DFT results

With rev-vdW-DF2//r2SCAN+rVV10, we obtain for the reaction O-Hf(C5H5)(NMe2)2* + H → O-Hf(C5H5)(NMe2)* + HNMe2 (ligand's removal by a hydrogen atom; following O-H* + HfCp(NMe2)3 → O-Hf(C5H5)(NMe2)2* + HNMe2; the grafted Hf is bonded to one O of the surface) on α-cristobalite SiO2(101) with 4.9 single Si-OH groups per nm² (1.63 nm² slab cell) (remark: not checked against measurements; other bonds change too) an E(separated products) − E(separated reactants) of -0.44 eV, an E_rxn with the gaseous product still adsorbed, relative to the separated reactants of -1.48 eV and a desorption energy of the gaseous product of 1.04 eV.
Calculations on Ru(C2H5)F4* → Ru(C2H4)F4* + H* on Ru(0001) with r2SCAN+rVV10//rev-vdW-DF2 (remark: this method puts whole depositions too far uphill) yield a ΔrE for separately adsorbed species of -0.42 eV.
Calculations on MoOF3* → MoOF2* + F* on Mo(110) with r2SCAN+rVV10//rev-vdW-DF2 (remark: this method puts whole depositions too far uphill) yield a ΔrE for separately adsorbed species of -0.23 eV.
With rev-vdW-DF2, we obtain for PH3* → PH2* + H* on Rh(111) (remark: not checked against measurements) a ΔrE for separately adsorbed species of -0.82 eV.
Calculations on CH2CH(a) → CH2(a) + CH(a), Al3Sc(111), Al/Sc termination with RPBE//rev-vdW-DF2 (remark: not checked against measurements) yield a ΔrE for separately adsorbed species of -0.21 eV.
Calculations on C2H2(ads) → 2 CH(ads) on NiSi(111) with Ni/Si termination with RPBE//rev-vdW-DF2 (remark: not checked against measurements) yield a ΔrE for separately adsorbed species of 0.30 eV.
Calculations on the surface step TiBr4* + SiH3* → TiBr3* + SiH3Br* on the silicon-terminated (111) face of C54 TiSi2 with r2SCAN+rVV10//rev-vdW-DF2 (remark: this method puts whole depositions too far uphill; a pose with a barely broken bond is lower) yield a ΔrE for separately adsorbed species of 0.37 eV.